Computed values

1. SSc5Se4 (space group Immm), neutral scandium vacancy (site 3 of 3), relative to the pure elements, supercell of 30 atoms: MS-PBEl (remark: doubtful: it includes the strain energy of another functional's geometry) energy of formation 0.19 eV
2. Al4Cu2Ti3 (010) (space group C2/m), d_slab = 6.4 Å: hybrid DFT (HSE06) density of electronic states g(E) within roughly 0.2 eV on either side of the Fermi level 0.555 states/eV per atom
3. SbSc4SnTe2 (space group P2/m): PET-OMAD-S (machine-learned potential) VRH shear modulus G 38.72 GPa, VRH Young's modulus 97.69 GPa, VRH Poisson's ratio 0.262
4. HfPdSb (space group Pnma), substitutional bismuth on the antimony site, 1 out of 8: DFT (r2SCAN) density of electronic states g(E) within roughly 0.4 eV on either side of the Fermi level 0.372 states/eV per atom
5. Nb3WMn8 (space group P3m1), neutral Mn vacancy (site 3 of 4), 36-atom cell: r²SCAN+rVV10 density of electronic states g(E) within roughly 0.4 eV on either side of the Fermi level 1.278 states/eV per atom
6. Bi2K2Sc2Se (space group I4/mmm), neutral scandium vacancy, relative to the pure elements, supercell of 35 atoms: DFT (PBEsol) (remark: doubtful: the cell, or its vacuum, may be too small for this result) energy of formation 2.12 eV
7. BaLa3 (110) (space group P4/mmm), d_slab = 7.9 Å: HISS workfunction 2.53 eV
8. AsPd2Sc5 (space group Fmmm), neutral scandium vacancy (11-fold site), supercell size: 32 atoms: DFT (PBEsol) density of electronic states g(E) within roughly 0.4 eV on either side of the Fermi level 0.976 states/eV per atom
9. Ca4S3 (10-11) (space group R-3m), d_slab = 10.2 Å: HSEsol (remark: doubtful) workfunction 3.78 eV
10. InS2Te (10-10) (space group R-3m), d_slab = 5.4 Å: DFT (PBEsol) workfunction 5.11 eV
11. SSeTa6Te14W2 (space group Pm): rev-vdW-DF2 calculated electronic band gap 0.00 eV
12. Ag3Au4Bi (space group Pmma): hybrid DFT (HSE06) (remark: doubtful) density of electronic states g(E) within roughly 0.4 eV on either side of the Fermi level 0.235 states/eV per atom
13. MgN2V (11-20) (space group R-3m), d_slab = 8.7 Å: DFT (r2SCAN) total magnetic moment per atom 0.25 μB per atom
14. Al4Ba3 (010) (space group Immm), d_slab = 12.7 Å: DFT (PBEsol) surface formation energy 0.65 J m-2
15. CsMo2O8V (10-10) (space group P-3m1), d_slab = 9.8 Å: DFT (LDA) electron affinity 4.58 eV
16. Ca2Zn3 (space group Immm): DFT (PBEsol) density of electronic states g(E) within roughly 0.4 eV on either side of the Fermi level 0.564 states/eV per atom, VRH shear modulus G 26.49 GPa, VRH Young's modulus 66.48 GPa, VRH Poisson's ratio 0.255
17. Ir13AuRh2 (space group Cm), close pair: DFT (r2SCAN) (remark: doubtful) pair association energy (negative favors association) -0.154 eV
18. Mg3N2 (trimagnesium dinitride) (space group P63/mmc), (10-10) face, d_slab = 12.0 Å: LAK (remark: doubtful: it includes the strain energy of another functional's geometry) surface formation energy 1.39 J m-2
19. AsBiCaMg2 (space group P3m1): DD-r²SCANH calculated width of the largest electronic gap close to EF 1.602 eV, calculated HOMO-LUMO gap 1.602 eV
20. Ca3Au2AgIn3 (space group P-62m), (10-10) surface, 13.7 Å film: DFT (PBEsol) workfunction 3.21 eV
21. MgSn2Y (space group P4/mmm): HISS density of electronic states g(E) within roughly 0.4 eV on either side of the Fermi level 0.416 states/eV per atom
22. GaInSb2 (100) (space group Pmn21), d_slab = 11.1 Å: DFT (r2SCAN) average nearest-neighbor distance 2.694 Å, film thickness t from the outermost nuclear positions 9.729 Å, smallest interatomic separation 2.627 Å
23. TiNb2Ge2 (space group P4/mbm), neutral Ti vacancy, 30-atom cell, from the pure elements: MACE-MPA-0 (machine-learned potential) energy of formation 2.72 eV
24. Ni3Ti-type Pt3Ti, substitutional yttrium on the titanium site (site 2 of 2), 1 out of 12: r²SCAN+rVV10 density of electronic states g(E) within roughly 0.4 eV on either side of the Fermi level 0.443 states/eV per atom